DFT results

| compound | theory | work of separation [J/m²] | shortest distance across [Å] | interface dipole [eV] |
|---|---|---|---|---|
| film of I-42d SiO2 (001) on R-3m BaTiF6 (01-12), coincidence cell 3 | r2SCAN+rVV10 | 1.16 | 1.62 | 1.02 |